Calculated properties

1. IrTe6Br3 [R-3c]: HISS band gap calculated with HISS 1.91 eV, computed HISS minimum direct gap minus fundamental gap 0.13 eV
2. double perovskite Cs2AgFeBr6: r²SCAN+U cell volume per atom 32 Å³/atom
3. H2Cl2O5 [P1]: r²SCAN formation energy -0.2 eV atom⁻¹
4. CuNi4O8 [C2/m]: r²SCAN+U cell volume per atom 10 Å³/atom
5. CaFe2B2 [I4/mmm]: r²SCAN highest magnetic moment on any atom 1.13 Bohr magnetons, saturation magnetization 0.38 T, Fermi-level spin polarization magnitude 57 %, energy by which FM order is favored over the best competing order 7.5 meV per magnetic atom
6. Nb2S [P4/nmm]: r²SCAN+rVV10 net magnetization 0.0 μB/atom
7. TiMn6Ga2Ge4 [P6/mmm]: PBE density 7.35 g/cm3, E_compound − E_competing phases 18 meV per atom, crystal binding energy relative to isolated atoms 3.97 eV atom⁻¹, density of states at the Fermi energy 0.50 per eV per atom
8. ordered Rb0.5Na0.5BeF3 [I4/mmm]: r²SCAN density 2.77 g/cm3, E_compound − E_competing phases 27 meV per atom, crystal binding energy relative to isolated atoms 4.80 eV atom⁻¹
9. Be3O(CN2)2 [P3m1]: r²SCAN net magnetization 0.0 μB/atom
10. AlAsO4 [C2221]: r²SCAN density 3.03 g/cm3, E_compound − E_competing phases 12 meV per atom, crystal binding energy relative to isolated atoms 5.13 eV atom⁻¹; vs experiment: AlAsO4 (trigonal, P3121): density 3.359 g/cm³
11. CsCl-type ErMg: PBE modulus of rigidity (G) 20 GPa, tensile modulus 52 GPa
12. KPt2B [I4/mmm]: r²SCAN net magnetization 0.0 μB/atom